We ran r2SCAN+rVV10 on the reaction Si-CH3 + H2O → Si-OH + CH4 of one molecule with one Si-CH3 bond in Si36N22C28H54 model of a-SiCN:H at 39 at% H (at the saddle point for one representative bond, initial d(Si–C) = 1.86 Å, attacked Si bound to 2 N + 2 C, leaving C to 3 H + 1 Si, initial angles to the bond at C = 110°, 110°, 113°) (remark: the glass is a bond-switching model) and found that its q_Bader(attacked Si) is 2.98 e, its QTAIM charge of the leaving C atom is -0.57 e, its QTAIM charge of the molecule's O atom is -1.38 e and its atoms-in-molecules (AIM) net charge of the transferred hydrogen is 0.59 e.

When an O atom (bonded to 1 Ga and 3 Zn; 3.74 Å from the defect) at interstitial H (charge -1; as a hydroxyl; nearest metals Ga at 2.4 Å, Ga at 2.7 Å, In at 2.7 Å, Ga at 2.8 Å and Ga at 3.1 Å) in amorphous In-Ga-Zn oxide (In:Ga:Zn = 2:1:1) is calculated with HSE06 on r2SCAN geometries (remark: such values missed their lab check; a learned potential made the glass; the structure isn't a minimum in HSE06; it may ionize in a larger cell; metals trap two of the electrons, and in HSE06 such forms are almost never as stable as charge +1), the C_Q(¹⁷O) is -2.97 MHz.

We ran rev-vdW-DF2//r2SCAN+rVV10 on (-111) surface of hydroxylated monoclinic ZrO2, 4.5 bridging OH groups per nm², following adsorption of 4.5 HCl per nm² (1.33 nm² surface cell) (remark: a rebuilt layer, which a real surface needn't reach) and found that its modification-induced vacuum level shift, measured against the potential deep inside the slab is 1.49 eV.

We ran ωB97X-D3(BJ) on gaseous CoOI2⁺ (quintet, rearranged, cation of: diiodooxocobalt) and found that its cobalt–oxygen distance is 1.801 Å and its minimum interatomic separation between Co and I is 2.492 Å.

We ran r²SCAN on Mg-doped polar orthorhombic ZrO2 (Pca2₁) with Mg on 3.12% of cation sites and charge-compensating vacancies on 1.56% of O sites (in-plane lattice fixed to the polar phase's (001) plane at 0% biaxial strain, most stable orientation of this phase, one Zr31MgO63 special quasirandom structure) (remark: not checked against measurements) and found that its smallest pseudocubic lattice constant is 5.070 Å, its intermediate pseudo-cubic cell parameter is 5.107 Å and its longest edge of the pseudocubic cell is 5.277 Å.

When an O atom (bonded to 2 In and 2 Zn; 3.41 Å from the defect) at interstitial H (charge +1; as a hydroxyl; nearest metals Zn at 2.5 Å, In at 2.8 Å, In at 2.8 Å, Ga at 3.0 Å and In at 3.1 Å) in amorphous InGaZnO4 (cooled at 270 K/ps) is calculated with r²SCAN (remark: such values missed their lab check; a learned potential made the glass), the C_Q(¹⁷O) is 2.78 MHz and the quadrupolar asymmetry is 0.85.

We ran r2SCAN+rVV10//rev-vdW-DF2 on the reaction NiO(dmap)* → Ni(dmap)* + O* on Ni(111) (dmap: 1-dimethylamino-2-propoxide) (remark: the same calculation in rev-vdW-DF2 missed its lab check) and found that its forward barrier Ea,fwd, referenced to the adsorbed reactant is 0.36 eV.

We ran r²SCAN on an O atom (bonded to 3 Hf at 2.06 to 2.25 Å and 1 La at 2.38 Å; bonded to the added La; 4.4 Å into the monoclinic HfO2(010) from the electrode's outer plane) at La on Hf's site (2.8 Å into the monoclinic HfO2(010) from the electrode's outer plane) in a stack of monoclinic HfO2(010) between TiN(001) electrodes (remark: one small model of the interface; the stack has a lower, rebuilt form) and found that its q_Bader(O) in the ground state is -1.34 e and its number of electrons gained by the core-ionized atom in bands within ~1 eV of EF is 0.00.

When the gas-phase dissociative electron attachment e⁻ + EtCOMe → CH3CH2CO + CH3⁻ (parent molecule: 2-butanone) is calculated with ωB97M-V//ωB97X-D3(BJ) (remark: not checked against measurements), the thermochemical threshold at 0 K is 3.54 eV.

When the reaction SiH3CH3(g) → SiH3* + CH3* (dissociative adsorption) at the two atoms of one dimer (bare Si and bare Si) on otherwise Cl-covered Si(001)-2×1 (2.36 nm² cell) is calculated with transition-state theory on RPBE//r2SCAN+rVV10 (remark: r2SCAN+rVV10 missed its lab check on barriers; a higher saddle may lie on the way), the log10 of the barrier-crossing rate in s⁻¹ per vacant site from the gas phase at 400 °C and 1 Torr is -9.3, the log10 of the barrier-crossing rate in s⁻¹ per vacant site from the gas phase at 600 °C and 1 Torr is -6.8, the log10 of the barrier-crossing rate in s⁻¹ per vacant site from the gas phase at 800 °C and 1 Torr is -5.2 and the log10 of the barrier-crossing rate in s⁻¹ per vacant site from the gas phase at 1000 °C and 1 Torr is -4.0.

When the gas-phase reaction CH3C(CH3)C(CH3)CH3 → CH3C(CH2)C(CH3)CH3 + H is calculated with rev-vdW-DF2//PBE0-D3(BJ) (remark: not checked against measurements), the heat of reaction, ΔH, at 298 K is 348.7 kJ/mol.

When one Cr atom on free-standing monolayer 1H-MoS2 with O substituting both S atoms of one column (adatom at its binding site) is calculated with r2SCAN+rVV10, the net atomic charge of Cr from Bader analysis is 1.08 e, the Hirshfeld-partitioned spin magnetization on Cr is 3.86 μ_B, the net spin moment is 4 μ_B, the distance of closest approach between Cr and O atoms is 1.84 Å, the distance of closest approach between Cr and S atoms is 2.45 Å and the distance of closest approach between Cr and Mo atoms is 2.68 Å.

When the elementary step CH3C(CH2)C(C)CH2* + * → CH2C(C)C(CH2)CH2* + H* on Ru(10-15) is calculated with rev-vdW-DF2 (remark: this method missed its lab check), the forward barrier Ea,fwd, referenced to the adsorbed reactant is 0.74 eV.

We ran RPBE ΔSCF on r2SCAN+rVV10 geometries on a Si atom (bonded to 2 H, and to 2 Ru of the surface) of intact adsorbed SiH2 on clean RuAl(110) surface (surface coverage 1.00 nm⁻²) (remark: its lab check passed, but had no case like this; at best metastable, as a reacted form is lower) and found that its Si 2p3/2 binding energy (referenced to the Fermi level, calibrated to one measured line) is 98.78 eV.

We ran r²SCAN on Si_2O≡Si dangling bond near the interface in Si(001)/SiO2/HfO2 (0.5 Å into the Si from interface 4, the lower (001) face of Si against SiO2, total charge 0, reaction: Si-H + H2O → Si-OH + H2) (remark: one path at one site in one model; not checked against measurements) and found that its energy of the reaction's starting structure, taking the isolated uncharged passivated site plus H2O in vacuum as zero is -1.36 eV.

When atomic H adsorbed on Al-terminated θ-CuAl2(001) precovered with 8.2 CH3 per nm² (surface cell area 1.46 nm²) is calculated with rev-vdW-DF2 (remark: this method missed its lab check on clean surfaces), the formation energy w.r.t. H2 gas is -0.17 eV and the adsorption energy penalty vs. the clean surface (positive = weaker binding) is -0.08 eV.